Compound  Space group  Functional  Computed band gap [eV]
In15ReSe16S8  P1  r²SCAN+rVV10  0.8
CuIIn2S3  Cm  hybrid DFT (HSE06)  1.5